r2SCAN gives the F–F complex (F_i–F_i) in wurtzite gallium nitride (charge -2, Cs symmetry, atom: the other of the defect's two F, with 3 Ga as neighbours) a largest eigenvalue of the on-site force-constant matrix (all other atoms held fixed) of 17.7 eV/Å², a second-largest eigenvalue of the single-atom Hessian (all other atoms frozen) of 9.56 eV/Å² and a self-force constant along the softest principal axis with the rest of the lattice frozen of 6.72 eV/Å².
LAK on r2SCAN geometries gives a Zn atom (with a share of the trapped electrons; neighbours O at 1.96 and 1.98 Å; nearest metal Zn at 2.53 Å; 1.5 Å from the defect) at an O vacancy (charge 0; the missing O was bonded to 4 Zn; nearest metals Zn at 1.2 Å, Zn at 1.5 Å, Zn at 2.6 Å, Zn at 3.0 Å and Zn at 3.0 Å) in amorphous In-Zn oxide (In:Zn = 1:3) (remark: such values missed their lab check; a learned potential made the glass; it may ionize in a larger cell; includes a lasting rearrangement of the glass) a nuclear quadrupole coupling constant C_Q of ⁶⁷Zn of 40.5 MHz and an electric field gradient asymmetry parameter of 0.31.
r2SCAN+rVV10//rev-vdW-DF2 gives the elementary step CH3CH2I* → CH2CH2I* + H* on (CH3)3CN-covered Mo(110) with 2.9 preadsorbed (CH3)3CN per nm² (periodic surface cell of 1.75 square nanometres) (remark: the same calculation in rev-vdW-DF2 missed its lab check on clean surfaces' barriers; the barrier may be too high, as the path starts above the reactants' lowest state; the path may rise further; any barrier to entering the layer is left out; only an estimate, as no saddle converged; further bonds break past the saddle) an apparent activation energy relative to the gas-phase reactant of -0.38 eV.
r2SCAN+rVV10 predicts that the etch step (*Ge)2(*GeBr)GeBr + MeOH(g) → (*Ge)2(*GeBr)Ge(OCH3) + HBr(g) (MeOH replacing Br) on Br-terminated Ge(100)-(2×1) (one Br per dimer atom) (lateral cell size: 1.28 nm²) has a product Ge-O bond length (new bond) of 1.77 Å.
r2SCAN+rVV10 gives an isolated H atom on unsupported graphene containing an SW(55-77) defect (translocation transition state) (remark: bonds of the sheet break open) a distance from the centre plane of the sheet of 0.01 Å, a Bader net charge Q_H of 0.08 e, a μ_H (PAW sphere) of 0.01 Bohr magnetons, a minimum H(guest)–C(sheet) distance of 1.04 Å, a maximum displacement of the membrane atoms of 1.11 Å and a substrate deformation energy of 4.30 eV.
HISS gives the Ti vacancy in antiferrodistortive strontium titanate (N↑ − N↓ equivalent to 1 μB at q = -1 and 0 μB at q = -2, higher-lying local minimum at q = -2) (remark: one charge is never the lowest (negative U); depends on the cell's size; may include a distortion of the host itself) a ΔQ in the one-dimensional configuration coordinate diagram (-1/-2) of 2.90 amu^½ Å and a max. atomic displacement, -1/-2 of 0.24 Å.
r2SCAN on r2SCAN+rVV10 geometries gives a slab model of the monoclinic Hf0.5Zr0.5O2 (001) surface (P21/c, free-standing, 6 cation layers) (Hf and Zr in alternate planes, 2×1 cell, bare, doped with 1 Ti for Hf per 53 Å² cell, dopants in the middle layers) (remark: not checked against measurements; its sign can depend on which middle layer the dopants took) a vacuum-level shift on doping at the face where the level was initially higher minus that at the face where it was initially lower of 0.07 eV.
r2SCAN gives zirconium nitride (ZrN) (No. 225) (tensile loading in the [221] direction, uniaxial stress state) a deformation energy ΔE at 1% strain in tension of 1.3 meV atom⁻¹, a deformation energy ΔE at 2.5% strain in tension of 7.8 meV atom⁻¹, a deformation energy ΔE at 5% strain in tension of 30.7 meV atom⁻¹, a deformation energy ΔE at 7.5% strain in tension of 67.2 meV atom⁻¹, a deformation energy ΔE at 10% strain in tension of 116.3 meV atom⁻¹ and a deformation energy ΔE at 12.5% strain in tension of 176.4 meV atom⁻¹.